Computed values

Formula & Symmetry & System & Method & Result & experiment \\
\hline
MgAl₂Se₄ & I4̄2m & -1.5% (001) biaxial strain & DFT-HSE06 & calculated smallest direct gap 3.223 eV; energy relative to the unstrained cell 3.085 meV/atom; mean in-plane stress, positive in tension -1.327 GPa & - \\
PbZnSe₂ & Cm & in the CdZnSe₂ lattice & DFT-PBEsol & calculated smallest direct gap 1.313 eV & - \\
Al2SSeTe & Cm & on the lattice of Ga2SSeTe & DFT-HSE06 & calculated smallest direct gap 2.134 eV & - \\
ordered Ba₀.₅Sr₀.₅O₂ & Cmmm & +1% (100) biaxial strain, out-of-plane dimension fixed & DFT-HSE06 & calculated smallest direct gap 4.230 eV & - \\
Li2YAlSeS3 & Pm & on the lattice of Li2YScSeS3 & vdW-DF-cx & calculated smallest direct gap 1.675 eV & - \\
ordered In₀.₂₅Ga₀.₇₅P₀.₅As₀.₅ & P3m1 & P = 4 GPa & WC & calculated smallest direct gap 0.703 eV & - \\
1T-HfS2 & P-3m1 & +2% uniaxial strain along [1-100] & HSE06+D3(BJ) & calculated smallest direct gap 2.692 eV & - \\
Pb₂O₃ & P2₁/c & - & vdW-DF-cx & calculated smallest direct gap 1.267 eV & - \\
ordered Ga₀.₂Al₀.₈N & R3m & - & HSE12s & calculated smallest direct gap 4.744 eV & - \\
zinc-blende GaN & F-43m & +3% biaxial strain in the (110) plane, other dimensions held & LAK & calculated smallest direct gap 1.792 eV & unstrained GaN (cubic, F-43m): band gap 3.3 eV \\
Ga₃NP₂ & I4̄m2 & - & DFT-r2SCAN & calculated smallest direct gap 0.614 eV & - \\
Cd₅MgS₄Te₂ & P3m1 & - & DFT-HSE06 & calculated smallest direct gap 0.775 eV & - \\